Simulation summary

Formula	System	Theory	Remark	Result
bare, unpassivated (0001) surface of the α polymorph of Al2O3	Si atom (in C4H12NSi; bonded to 2 H and N, and to O of the surface) of reacted SiH3(NEt2) (split into C4H12NSi (on Al and O) and H (on Al)), areal coverage of 0.73 per square nanometer	HSE06 ΔSCF on r2SCAN+rVV10 geometries	not checked against measurements; other products may be lower	core-level Si 2p3/2 binding-energy shift (relative to Si bonded to 3 H and N in gaseous SiH3(NEt2)) 0.45 eV
SiO2(101) (α-cristobalite, single SiOH: 4.9 nm⁻²)	Si atom (in C3H7Cl2Si; bonded to C and 2 Cl, and to O of the surface) of the adsorbed product of the step O-H* + Si(nPr)Cl3 → O-Si(nPr)Cl2* + HCl, areal coverage of 0.61 per square nanometer	PBEsol ΔSCF on r2SCAN+rVV10 geometries	not checked against measurements; the product may have lower forms	core-level Si 2p3/2 binding-energy shift (relative to Si bonded to C and 3 Cl in gaseous Si(nPr)Cl3) -0.44 eV
uncovered (0001) face of ruthenium	Si atom (bonded to 3 Ru of the surface) of intact adsorbed SiH3, areal coverage of 0.99 per square nanometer	PBEsol ΔSCF on r2SCAN+rVV10 geometries	not checked against measurements; at best metastable, as a reacted form is lower	core-level Si 2p3/2 binding-energy shift (relative to Si bonded to 4 H in gaseous SiH4, after adding the adsorbate-free surface's work function) -2.66 eV
bare RuAl(110) surface	Si atom (in C6H18N3Si; bonded to 3 N, and to Ru of the surface) of reacted SiH(NMe2)3 (split into C6H18N3Si (on Ru) and H (on Ru)), areal coverage of 1.00 per square nanometer	RPBE ΔSCF on r2SCAN+rVV10 geometries	not checked against measurements; other products may be lower	core-level Si 2p3/2 binding-energy shift (relative to Si bonded to H and 3 N in gaseous SiH(NMe2)3, after adding the adsorbate-free surface's work function) -0.99 eV